Calculated properties

Within LAK on r2SCAN geometries, an O atom (bonded to 1 In, 1 Ga and 2 Zn; 2.91 Å from the defect) at interstitial H (charge -1; as a hydroxyl; nearest metals Ga at 2.4 Å, Ga at 2.5 Å, In at 2.6 Å, In at 2.7 Å and Zn at 3.2 Å) in amorphous indium gallium zinc oxide with an atomic ratio of In:Ga:Zn = 3:1:2 (remark: such values missed their lab check; a learned potential made the glass; it may ionize in a larger cell; metals trap two of the electrons, and in HSE06 such forms are almost never as stable as charge +1; the sign means little, as η is near 1) is found to have a ¹⁷O quadrupole coupling C_Q (eQV_zz/h) of -3.19 MHz.
Within DFT (r2SCAN), Na on a lattice site in silver (Ag) (Fm-3m, cubic) (remark: not checked against measurements) is found to have a Na defect formation energy (reference: elemental bulk Na) of 0.10 eV.
An O atom (bonded to 3 Ga at 1.85 to 1.92 Å) in amorphous Ga2O3 (defect-free, quenched sample 8) was studied in r2SCAN with semicore states (remark: such values missed their lab check; a learned potential made the glass), where its ¹⁷O quadrupole coupling C_Q (eQV_zz/h) equals 4.62 MHz.
a single Al adatom at an A step (with a square microfacet), with Ti in every second site of its edge, of Al(111) was studied in transition-state theory on RPBE with PBEsol's prefactor (remark: the same calculation in r2SCAN+rVV10 missed its lab check on barriers; probably depends on the cell's size; the slab's magnetism may be an artefact; the added element's arrangement is assumed), where its single-path rate of terrace migration by hopping at 25 °C equals 7.9e+07 s⁻¹, its single-path rate of terrace migration by hopping at 100 °C equals 7.8e+08 s⁻¹, its single-path rate of terrace migration by hopping at 250 °C equals 1.1e+10 s⁻¹ and its single-path rate of terrace migration by hopping at 400 °C equals 4.6e+10 s⁻¹.
a single Cr adatom at a close-packed step on vicinal W(110) was studied in transition-state theory on PBEsol with r2SCAN+rVV10's prefactor (remark: the same calculation in r2SCAN+rVV10 missed its lab check on barriers; functionals disagree on its spin), where its interlayer mass-transport rate per path, hopping mechanism, downward, at 25 °C equals 2.7e-05 s⁻¹, its interlayer mass-transport rate per path, hopping mechanism, downward, at 100 °C equals 0.073 s⁻¹, its interlayer mass-transport rate per path, hopping mechanism, downward, at 250 °C equals 580 s⁻¹ and its interlayer mass-transport rate per path, hopping mechanism, downward, at 400 °C equals 85000 s⁻¹.
Within r2SCAN ΔSCF on HSE06 geometries, an O atom (bonded to 2 Si at 1.64 to 1.65 Å with an angle of 127°; 2.8 Å from the defect's centre; 1.9 Å into the amorphous SiO2 from the interface) at a Si dangling bond (backed by three Si) with added OH (charge 0; 0.1 Å into the Si from the interface) in a stack of nitrided SiO2/Si(001) (remark: atoms' shifts narrowly missed their lab check; one small model of the interface) is found to have an O 1s binding energy shift relative to the average inside the defect-free amorphous SiO2 of 0.13 eV.
Within r2SCAN+rVV10, 2% biaxially tensile-strained free-standing ML 2H-WSe2 containing one P_Se defect is found to have a preferred charge state when the Fermi level lies at the middle of the band gap of -1 e.
Within transition-state theory on ωB97M-V//r2SCAN+rVV10, the reaction Zn(C2H5)2(g) + H* → ZnC2H5* + C2H6(g) (exchange with a surface group; the molecule's C atom bonds to the surface group's H atom, and the rest of the molecule stays on the surface) at a surface N atom on GaN(000-1) surface with hydrogen adatoms (three-quarters of the surface atoms H-terminated, A = 1.05 nm² per cell) (remark: not checked against measurements) is found to have a base-10 logarithm of the per-site rate (s⁻¹, per free site) of barrier crossing from the gas at 1 Torr and 700 °C of 0.4, a base-10 logarithm of the per-site rate (s⁻¹, per free site) of barrier crossing from the gas at 1 Torr and 900 °C of 0.4, a base-10 logarithm of the per-site rate (s⁻¹, per free site) of barrier crossing from the gas at 1 Torr and 1100 °C of 0.5, a log10(k/s⁻¹) from the adsorbed state at 700 °C of 6.1, a log10(k/s⁻¹) from the adsorbed state at 900 °C of 7.2 and a log10(k/s⁻¹) from the adsorbed state at 1100 °C of 8.0.
A Ga atom (bonded to 4 O; 3.61 Å from the defect) at an O vacancy holding two H (charge 0; as two H on metals; the missing O was bonded to 1 In and 2 Ga; nearest metals Ga at 2.0 Å, In at 2.0 Å, Ga at 2.4 Å, Ga at 3.0 Å and Ga at 3.2 Å) in amorphous In-Ga oxide (In:Ga = 1:5) was studied in HSE06 on r2SCAN geometries (remark: such values missed their lab check; a learned potential made the glass; the sign means little, as η is near 1), where its ⁷¹Ga QCC (C_Q) equals 17.2 MHz.
Within HISS, an O dangling bond (backed by one Si) with added F near the interface of SiO2 on Si0.75Ge0.25(001) strained to Si (5.4 Å deep in a-SiO2, measured from interface 1) (remark: one site in one model; one charge is only metastable; a lower structure may be missing; the passivant doesn't stay bonded at the defect; the defect moves or rebonds away from this site; the same calculation in HSE06 missed its lab check) is found to have an E(0/-1) − EV, with EV of Si0.75Ge0.25 of -0.73 eV and an E(-1/-2) − EV, with EV of Si0.75Ge0.25 of 1.46 eV.
The band of the bend of IrH bonded to 9 Ir (the higher in wavenumber of 2 such; one mode per cell) at the reacting site before the step C5H5* + H* → CpH (earlier: CpH dissociates at a bond to H) on Ir(111) (clean) (in-plane cell area of 1.0 nm²) was studied in r2SCAN+rVV10 (remark: such values missed their lab check in r2SCAN+rVV10), where its harmonic wavenumber equals 506 cm⁻¹ and its harmonic frequency ω of the deuterated analog (D for H) equals 358 cm⁻¹.
Within r2SCAN+rVV10, polar orthorhombic (Pca21) ZrO2 with S on 1.56% of the anion sites (stress-free, Zr32O63S cell, uniform polarization reversal with oxygen crossing the cation planes, through Pbcm) (remark: not checked against measurements) is found to have an energy barrier for polarization reversal of 112.7 meV per formula unit, an energy difference between the reversed and initial states at fixed dopant positions of 0.1 meV per formula unit and a Psp (half the switching charge along c) of 63.2 μC/cm2.
Within binary-encounter-Bethe (BEB) theory on G0W0 levels//ωB97X-D3(BJ), gaseous GaCl3(thf) (name: trichloro(tetrahydrofuran)gallium) (remark: not checked against measurements) is found to have a total electron impact ionisation cross-section at 100 eV of 23.9 Å², a total electron impact ionisation cross-section at 200 eV of 19.2 Å², a total electron impact ionisation cross-section at 500 eV of 11.5 Å² and a total electron impact ionisation cross-section at 1000 eV of 7.09 Å².
A substitutional C impurity at the Al site next to a substitutional Mg impurity at the Al site in sapphire (aluminum oxide) (charge +1, spin 1/2, about C1 symmetry, nucleus: O with 2 Al at 1.82 to 1.91 Å and 1 Mg at 1.96 Å, with the most spin) was studied in r2SCAN on HSE06 geometries, where its ¹⁷O NQCC equals -12.7 MHz and its spin-up minus spin-down electron count in the atom's Voronoi cell equals 0.739 electrons.
Within DFT (r2SCAN), an In atom (neighbours O at 2.02, 2.03, 2.06 and 2.14 Å; nearest metal In at 3.22 Å; 2.37 Å from the defect) at an O vacancy (charge +2; the missing O was bonded to 4 In; nearest metals In at 2.2 Å, In at 2.4 Å, In at 2.5 Å, In at 2.5 Å and In at 3.0 Å) in amorphous indium gallium zinc oxide with an atomic ratio of In:Ga:Zn = 3:2:1 (remark: not checked against measurements; a learned potential made the glass; without the cell's charged background, about 0.2 eV higher per unit of positive charge; with the core hole its sign may differ) is found to have an In 1s XPS binding energy shift (initial-state approximation) referenced to the mean of all In sites in the defect-free film of 0.51 eV and an initial-state chemical shift of the In 1s XPS binding energy from the same atom's defect-free value of 0.64 eV.
An O atom (neighbours Ga at 1.93 Å (which has 4 O), In at 2.12 Å (4 O), In at 2.18 Å (5 O), In at 2.42 Å (6 O); 2.65 Å from the defect) at an O vacancy with one H 4.3 Å away (charge -1; as H on metal; the missing O was bonded to 1 In and 2 Ga; the metals nearest to the vacant site are Ga at 1.6 Å, Ga at 1.7 Å, In at 1.8 Å, Ga at 2.7 Å and Ga at 4.2 Å) in amorphous In-Ga oxide (In:Ga = 1:1) was studied in DFT (r2SCAN) (remark: not checked against measurements; a learned potential made the glass; metals trap two of the electrons, and in HSE06 such forms are almost never as stable as charge +1; without the cell's charged background, about 0.2 eV higher per unit of positive charge; with the core hole its sign may differ), where its O 1s XPS binding energy shift (initial-state approximation) referenced to the mean of all O sites in the defect-free film equals 0.64 eV and its initial-state chemical shift of the O 1s XPS binding energy from the same atom's defect-free value equals 0.47 eV.